Calculated properties

cubic K2 Na1 Sb1 (space group F-43m) by DFT (PBEsol) (remark: doubtful) => mean electronic relative permittivity 8.077, long-wavelength refractive index (mean over directions) 2.842